Calculated properties

- (0001) Sc2Co3Ge surface [P63/mmc]: r²SCAN γ_surf 1.74 J m⁻²
- SrBeSi [P63/mmc]: r²SCAN theoretical density 3.19 g/cm3, cohesive energy E_c 3.75 eV/atom, total density of states (TDOS) at E_F 0.22 per eV per atom
- (001) Mg4Ga2N surface [I41/amd]: r²SCAN (remark: on the Mg2N side of (001), nearest to Mg and N) r2SCAN activation energy for H2 dissociation from the gas phase 0.62 eV, transition-state energy E_TS for dissociative adsorption of H2 (r²SCAN) 0.62 eV
- V17S32 [C2/m]: PBEsol average volume per atom 16.0 Å3/atom
- Cu16Ta3Nb12WO48 [Cm]: r²SCAN formation energy from the elements -2.14 eV/atom
- PbZrO3 [Pbam], N on O's site: r2SCAN, against HSE06's band edges donor level below the CBM 2.73 eV, acceptor level above the VBM 1.12 eV, depth of the deepest nitrogen defect level 1.12 eV
- MoSeBr [F-43m]: r2SCAN+rVV10 theoretical density 6.44 g/cm3, energy above the convex hull of competing phases 11 meV atom⁻¹, cohesive energy E_c 4.15 eV/atom
- KNaHgTe [F-43m]: HSE06 computed band gap 1.86 eV
- Na2Li2Mg2Sn6B9N9Se16 [P-6m2]: HSEsol computed smallest valence-to-conduction band separation at the same k-point 1.37 eV, theoretical density 4.38 g/cm3, energy above the convex hull of competing phases 18 meV atom⁻¹
- Fe(NO3)2 [Pbca], (111) surface: r2SCAN+U+rVV10 γ_surf 0.31 J m⁻²
- Sr2HfGeO6 [I4/m], Cu at an interstitial site (Cu_i): r2SCAN, against HSE06's band edges donor level below the CBM 1.72 eV, acceptor level above the VBM 4.67 eV, ionization energy of the deepest defect level, measured from the nearer band edge 2.27 eV
- Cs24Sn7P2Te23 [P1]: HSEsol formation energy from the elements -0.93 eV/atom
- (102) zirconium monotelluride surface [I41md]: r2SCAN+rVV10 γ_surf 1.41 J m⁻²
- CsLa4As2Te3 [R-3m]: r²SCAN average volume per atom 35.6 Å3/atom
- normal spinel magnesium orthostannate: r2SCAN for the defects, against the other code's G0W0 band edges p-type limit of E_F − E_V(G0W0) 2.57 eV, n-type Fermi-level limit below the G₀W₀ conduction band edge -0.55 eV
- Cs2K2MgIn2As4 [Pccm]: r2SCAN+rVV10 compression modulus 21 GPa
- Ru2AlGe2 [I4/mmm], (112) surface: r²SCAN γ_surf 0.91 J m⁻²
- HoSc3Se [Cmcm]: r²SCAN (remark: 4f moments left out) largest atom-resolved magnetic moment 0.20 μB, magnetization 0.00 T, absolute value of the spin polarization at E_F 19 %, FM stabilisation energy against the most favourable competing order 9 meV per magnetic atom
- Au17Al18S36Br [P-6m2]: B3LYP average volume per atom 20.4 Å3/atom
- (H3O)2SnCl6·8H2O [P21/c]: HSE06 computed band gap 4.66 eV
- LaInSb [P4/nmm]: r2SCAN+rVV10 shear elastic modulus 21 GPa, modulus of elasticity 56 GPa
- phosphorus pentoxide [P41212]: r²SCAN shear elastic modulus 83 GPa, modulus of elasticity 213 GPa [experimental value: P2O5 (amorphous): shear modulus = 12.1 GPa, Young's modulus = 31.3 GPa (293 K)]
- LiMg14Ni4MoO20 [P21/m]: r2SCAN+U largest atom-resolved magnetic moment 1.70 μB, magnetization 0.00 T, FM stabilisation energy against the most favourable competing order -89 meV per magnetic atom
- BaTiN2 [Pbca]: r²SCAN average volume per atom 17.0 Å3/atom
- AlSiSe [R-3m]: r2SCAN+rVV10 average volume per atom 23.4 Å3/atom
- WTeSe [Pnnm]: HSE06 computed smallest valence-to-conduction band separation at the same k-point 1.54 eV, computed E_gap with SO coupling 1.21 eV
- Pb3Ti2O7 [Pmm2]: HSE06 computed smallest valence-to-conduction band separation at the same k-point 3.02 eV
- Ba7Ca16HgBr48 [P31m]: r2SCAN0 computed band gap 4.28 eV
- Ba3GaN3 [Cmcm]: r²SCAN formation energy from the elements -0.64 eV/atom
- (0001) TiInB surface [P-6m2], sites: 1: the study of adsorption in the RPA (on RPBE's orbitals and r2SCAN's structures) E_ads^RPA(CO) -0.05 eV
- (0001) Ti8Ge3N6 surface [P-6m2]: r²SCAN (remark: on (0001), next to Ge) r2SCAN activation energy for H2O dissociation from the gas phase 0.44 eV, r²SCAN barrier height ΔE‡ for dissociating adsorbed H2O 0.56 eV, transition-state energy E_TS for dissociative adsorption of H2O (r²SCAN) 0.44 eV, r2SCAN final-state (FS) energy of H2O split into neighbouring adsorbates -0.48 eV
- (110) Mg4Pd3Sb4 surface [P-43m]: r²SCAN (remark: on the Mg2PdSb2 side of (110), nearest to Pd) r2SCAN activation energy for H2 dissociation from the gas phase 0.28 eV, r²SCAN barrier height ΔE‡ for dissociating adsorbed H2 0.36 eV, transition-state energy E_TS for dissociative adsorption of H2 (r²SCAN) 0.28 eV, r2SCAN final-state (FS) energy of H2 split into neighbouring adsorbates 0.10 eV